Calculated properties

## a Si dangling bond (backed by three N) near the interface of Si3N4 on the polar faces of GaN, 5.1 Å into the amorphous Si3N4 from interface 2, the N face, (000-1), of GaN against Si3N4
HSE06 results
remark: one site in one model; this method missed its lab check
optical (vertical) defect level for charge +1 → 0, referenced to the valence band edge of GaN: 3.19 eV
E_relax after vertical transition (+1 → 0): 1.59 eV
optical (vertical) defect level for charge 0 → +1, referenced to the valence band edge of GaN: 0.49 eV
E_relax after vertical transition (0 → +1): 1.10 eV
mass-weighted atomic displacement on charge capture or emission, ΔQ (+1/0): 2.4 amu^½ Å